DFT results

## KFeAlH6 (space group C2)
LDA results
electron effective mass: 1.40 m_0

## orthorhombic PtSi (space group Pnma)
r²SCAN results
a: 5.621 angstrom
lattice parameter b: 3.614 angstrom
lattice constant c: 5.946 angstrom
measured: a = 5.93 Å (oP8, on the paper's own axes)

## Li2ZrF6 (space group P-31m), (11-20) surface, 10.0 Å film
HISS results
theoretical smallest direct gap: 9.204 eV

## IrSbS (space group Pca21), (100) surface, 12.1 Å film
HSE06 results
average nearest-neighbour interatomic distance: 2.406 angstrom
distance between the top and bottom atomic planes of the slab: 10.62 angstrom
minimum atomic pair distance r_min: 2.259 angstrom

## NiTeS2 (space group R-3m)
MACE-MPA-0 (machine-learned potential) results
single-crystal elastic constant C44: 2.90 GPa
Poisson's ratio (Voigt–Reuss–Hill average): 0.426

## BaSeS (space group Cmcm), neutral Ba vacancy (VBa), 30-atom supercell, referenced to the pure elements
rev-vdW-DF2 results
remark: doubtful: it includes the strain energy of another functional's geometry
formation energy E_f: 5.43 eV

## Ti2Sn (space group P63/mmc)
r²SCAN results
heat of formation: -0.38 eV/atom

## triclinic CaSi2O5, vanadium at the Si position (site 5 of 5), substituted fraction x = 1/8
MS1 results
total spin magnetic moment of the cell: 1 μB
maximum site-projected spin moment: 0.951 μB

## HfRu2FeC (space group P4/mmm)
HSE06 results
N(E) within ~0.4 eV of EF: 0.239 states/eV per atom

## KInGe2O6 (space group C2/c), (001) surface plane, 10.9 Å thick layer
HISS results
VBM depth below vacuum: 7.69 eV

## Pd3AgS4 (space group P42/m), B at the S position (BS), substituted fraction x = 1/16
r²SCAN+D3(BJ)+SOC results
remark: doubtful: it includes the strain energy of another functional's geometry
substitution energy E_sub: 2.66 eV

## TlCuHfS3 (space group Cmcm)
sX-LDA results
theoretical smallest direct gap: 1.501 eV